Simulation summary

Formula  System  Functional  Remark  C_Q (e²qQ/h) of ¹⁷O [MHz]  EFG tensor asymmetry
amorphous InGaZnO4 with a low mass density of 5.24 g cm⁻³  O atom (bonded to 3 In; to 4 In without the defect; 3.17 Å from the defect) at interstitial H (charge -1; as a hydroxyl; nearest metals Ga at 2.5 Å, Zn at 2.5 Å, In at 2.7 Å, Zn at 3.0 Å and In at 3.1 Å)  r2SCAN meta-GGA  such values missed their lab check; a learned potential made the glass; it may ionize in a larger cell; metals trap two of the electrons, and in HSE06 such forms are almost never as stable as charge +1; includes a lasting rearrangement of the glass  5.29  0.59